1. Hf₃S₄Se₂ (P3m1, no. 156): SOGGA11 hole mass (harmonic mean over directions) 0.337 m_e
2. Rb₄Se₃S (P3m1, no. 156): r²SCAN hole mass (harmonic mean over directions) 1.106 m_e
3. RbCsH₂ (R3m, no. 160): optB88-vdW hole mass (harmonic mean over directions) 0.836 m_e, shear modulus (Hill average) 7.92 GPa, Young's modulus (Hill average) 19.50 GPa, elastic constant C11 22.12 GPa, elastic constant C12 8.49 GPa
4. POBr (P4/nmm, no. 129): OFR2 hole mass (harmonic mean over directions) 0.572 m_e
5. MgSnF6 (C2/m): r²SCAN (remark: doubtful) hole mass (harmonic mean over directions) 3.665 m_e
6. BaNaOH (P4/nmm, no. 129): GGA-PBEsol (remark: doubtful) hole mass (harmonic mean over directions) 1.362 m_e
7. Li₂NaP (R3m, no. 160): GGA-PBEsol (remark: doubtful) hole mass (harmonic mean over directions) 0.370 m_e
8. Mg₃CdS₃Se (Pmm2, no. 25): r2SCAN+D3(BJ) hole mass (harmonic mean over directions) 0.640 m_e
9. Al₂Ga₃YN₆ (P4̄m2, no. 115): HLE16 hole mass (harmonic mean over directions) 1.243 m_e
10. Sc₂CF₂ (R3̄m, no. 166): DFT-LDA (remark: doubtful) hole mass (harmonic mean over directions) 1.061 m_e
11. Al₂CdGeSbAs₃ (Cm, no. 8): WC hole mass (harmonic mean over directions) 0.118 m_e
12. HgLi₂SiS₂Se₂ (C2, no. 5): PBEsol+D3(BJ) hole mass (harmonic mean over directions) 1.287 m_e